First-principles data

According to HSE06+D3(BJ), monoclinic Hf4ZrSSe9 in Cm, No. 8 (remark: doubtful: it includes the strain energy of another functional's geometry) has an energy of mixing from Hf5SSe9 and Zr5SSe9 in the Cm structure of 1.340 meV/atom.

At the rev-vdW-DF2 level, HfZr4SSe9 in Cm shows an energy of mixing from Hf5SSe9 and Zr5SSe9 in the Cm structure of -0.921 meV/atom.